Crystal  Space group  Method  Electronic density of states near the Fermi level (within about 0.4 eV) [states/eV per atom]
HfN4TaV2  P3m1, #156  LDA  0.403